a regular Al-O bond near the interface of Al2O3 on Ga-terminated GaAs(001), 1.2 Å into the amorphous Al2O3 from interface 1, the upper cation-terminated (001) face of GaAs against Al2O3, total charge 0, reaction: Al-O + H2O → Al-OH + H-O; HSE (remark: one path at one site in one model; not checked against measurements); energy of the initial state relative to the neutral site alone and H2O in the gas -0.31 eV; energy of the transition state relative to the neutral site alone and H2O in the gas 0.69 eV; energy of the final state relative to the neutral site alone and H2O in the gas 0.59 eV
ordinary near-interface As–As bond in Al2O3/In0.5Ga0.5As(001) (As-terminated substrate), 1.2 Å into the In0.5Ga0.5As from interface 1, the upper As-terminated (001) face of In0.5Ga0.5As against Al2O3, total charge 0, reaction: among the atoms of As-As + H2O, a step that breaks As-Al and O-H and forms As-H; r²SCAN (remark: one path at one site in one model; not checked against measurements); energy of the initial state relative to the neutral site alone and H2O in the gas -0.22 eV; energy of the final state relative to the neutral site alone and H2O in the gas -0.80 eV
a regular In-O bond near the interface of amorphous SiO2 on amorphous InGaZnO4 (model 2), 0.4 Å into the amorphous SiO2 from interface 1, total charge 0, reaction: In-O + H2O → In-OH + H-O; r²SCAN (remark: one path at one site in one model; the bonds that change differ from those named; an end point may not be fully relaxed; the start differs between HSE06 and r2SCAN; not checked against measurements); energy of the initial state relative to the neutral site alone and H2O in the gas 0.26 eV
O-vacancy defect near the SiO2/Si(001) interface, structure 2, 5.0 Å into the amorphous SiO2 from interface 1, total charge 0, reaction: Si-Si + H2O → Si-OH + H-Si; HSE (remark: one path at one site in one model; may include a change elsewhere in the stack; not checked against measurements); energy of the initial state relative to the neutral site alone and H2O in the gas -0.21 eV; energy of the transition state relative to the neutral site alone and H2O in the gas 1.12 eV; energy of the final state relative to the neutral site alone and H2O in the gas -1.90 eV
regular network Si-O bond near the interface of a-SiO2 with an a-HfO2 overlayer, 1.3 Å into the amorphous SiO2 from interface 1, total charge 0, reaction: Si-O + H2O → Si-OH + H-O; HISS (remark: one path at one site in one model; not checked against measurements); energy of the initial state relative to the neutral site alone and H2O in the gas -0.36 eV; energy of the transition state relative to the neutral site alone and H2O in the gas 3.58 eV; energy of the final state relative to the neutral site alone and H2O in the gas 2.55 eV
regular network Zn-O bond near the interface of a-InGa3Zn2O8 with an a-Al2O3 overlayer, 0.5 Å into the amorphous InGa3Zn2O8 from interface 2, total charge 0, reaction: among the atoms of Zn-O + H2O, a step that breaks O-Al, Al-O and O-H and forms In-O, O-Al and O-H; RPBE (remark: one path at one site in one model; not checked against measurements); energy of the initial state relative to the neutral site alone and H2O in the gas 1.16 eV; energy of the final state relative to the neutral site alone and H2O in the gas 1.35 eV
a regular Si-O bond near the interface of SiO2 on Si0.75Ge0.25(001) strained to Si, 0.6 Å into the Si0.75Ge0.25 from interface 1, total charge 0, reaction: Si-O + H2O → Si-OH + H-O; r²SCAN+rVV10 (remark: one path at one site in one model; not checked against measurements); energy of the initial state relative to the neutral site alone and H2O in the gas -0.29 eV; energy of the transition state relative to the neutral site alone and H2O in the gas 1.35 eV
O vacancy near the o-Hf0.5Zr0.5O2(100)/a-SiO2 interface, 1.8 Å into the amorphous SiO2 from interface 1, total charge 0, reaction: Si-Si + H2O → Si-OH + H-Si; r²SCAN+rVV10 (remark: one path at one site in one model; the bonds that change differ from those named; not checked against measurements); energy of the initial state relative to the neutral site alone and H2O in the gas -1.01 eV; energy of the transition state relative to the neutral site alone and H2O in the gas 1.14 eV; energy of the final state relative to the neutral site alone and H2O in the gas -0.65 eV
a regular Si-O bond near the interface of SiO2 on the polar faces of 4H-SiC, 0.1 Å into the amorphous SiO2 from interface 1, the Si face, (0001), of 4H-SiC against SiO2, total charge 0, reaction: Si-O + H2O → Si-OH + H-O; r²SCAN (remark: one path at one site in one model; the bonds that change differ from those named; not checked against measurements); energy of the initial state relative to the neutral site alone and H2O in the gas -2.94 eV; energy of the final state relative to the neutral site alone and H2O in the gas 2.09 eV
normal Si-Si bond near the interface between Si(001) and Si4O5N2, 1.0 Å into the Si from interface 1, total charge 0, reaction: Si-Si + H2O → Si-OH + H-Si; HSE (remark: one path at one site in one model; not checked against measurements); energy of the initial state relative to the neutral site alone and H2O in the gas -0.19 eV; energy of the transition state relative to the neutral site alone and H2O in the gas 1.97 eV; energy of the final state relative to the neutral site alone and H2O in the gas 0.12 eV
regular network Hf-O bond near the interface of a-InGa3Zn2O8 with an a-HfO2 overlayer, 3.0 Å into the amorphous HfO2 from interface 1, total charge 0, reaction: Hf-O + H2O → Hf-OH + H-O; RPBE (remark: one path at one site in one model; may include a change elsewhere in the stack; the reactants have a lower arrangement; not checked against measurements); energy of the initial state relative to the neutral site alone and H2O in the gas 1.22 eV
regular Hf-O bond near the interface of amorphous HfO2 on monolayer WSe2, 2.4 Å into the amorphous HfO2 from interface 1, total charge 0, reaction: Hf-O + H2O → Hf-OH + H-O; RPBE (remark: one path at one site in one model; not checked against measurements); energy of the initial state relative to the neutral site alone and H2O in the gas 0.17 eV; energy of the transition state relative to the neutral site alone and H2O in the gas 1.18 eV
regular network Si-O bond near the interface of a-SiO2 with an a-La2O3 overlayer, 2.7 Å into the amorphous SiO2 from interface 1, total charge 0, reaction: Si-O + H2O → Si-OH + H-O; HSE (remark: one path at one site in one model; not checked against measurements); energy of the initial state relative to the neutral site alone and H2O in the gas 0.95 eV; energy of the final state relative to the neutral site alone and H2O in the gas -0.75 eV
regular Si-O bond near the interface of HfO2/SiO2 on Si0.75Ge0.25(001) strained to Si, 0.5 Å into the amorphous SiO2 from interface 1, the upper (001) face of Si0.75Ge0.25 against SiO2, total charge 0, reaction: Si-O + H2O → Si-OH + H-O; HISS (remark: one path at one site in one model; may include a change elsewhere in the stack; not checked against measurements); energy of the initial state relative to the neutral site alone and H2O in the gas -1.59 eV; energy of the transition state relative to the neutral site alone and H2O in the gas 1.25 eV
regular network In-O bond near the interface of a-InGaZn4O7 with an a-Al2O3 overlayer, 2.0 Å into the amorphous InGaZn4O7 from interface 2, total charge 0, reaction: In-O + H2O → In-OH + H-O; HISS (remark: one path at one site in one model; not checked against measurements); energy of the initial state relative to the neutral site alone and H2O in the gas 0.36 eV; energy of the final state relative to the neutral site alone and H2O in the gas 0.21 eV
O vacancy near the interface of HfO2/SiO2 on Si(001) (model 2), 0.8 Å into the amorphous SiO2 from interface 1, the upper (001) face of Si against SiO2, total charge 0, reaction: Si-Si + H2O → Si-OH + H-Si; HSE (remark: one path at one site in one model; not checked against measurements); energy of the initial state relative to the neutral site alone and H2O in the gas 0.05 eV; energy of the transition state relative to the neutral site alone and H2O in the gas 1.11 eV; energy of the final state relative to the neutral site alone and H2O in the gas -1.63 eV